Calculated properties

| crystal | space group | system | theory | remark | result |
|---|---|---|---|---|---|
| hafnium(IV) oxide | Pca21 | La incorporated on the Hf sublattice (LaHf), charge +2, spin 3/2, about C1 symmetry, nucleus: O with 1 O at 2.08 Å and 4 Hf at 2.20 to 2.32 Å, 6.33 Å from the atom with the most spin | HSE | a lower, rearranged state exists; the ground state is unsure; the defect's images may have set the spin's place; the electron may be partly the host's own | isotropic ¹⁷O hyperfine coupling a -23.4 MHz; axial ¹⁷O hyperfine coupling b (A∥ = a + 2b) -21.6 MHz; quadrupole coupling eQVzz/h of ¹⁷O -6.35 MHz; field-gradient asymmetry η 0.25; net spin on the atom (in its Voronoi cell) 0.395 electrons; net s spin on the atom (in its PAW sphere) 0.011 electrons |
| α-aluminum(III) oxide | - | Cu–Ca complex (Cu_i–Ca_Al), charge +1, spin 1/2, about C1 symmetry, nucleus: O with 4 Al at 1.93 to 2.10 Å and 1 Cu at 2.02 Å, 2.02 Å from the atom with the most spin | DD-PBE0 on HSE06 geometries | - | isotropic ¹⁷O hyperfine coupling a -13.0 MHz; axial ¹⁷O hyperfine coupling b (A∥ = a + 2b) -6.20 MHz; quadrupole coupling eQVzz/h of ¹⁷O 1.94 MHz; net spin on the atom (in its Voronoi cell) 0.026 electrons |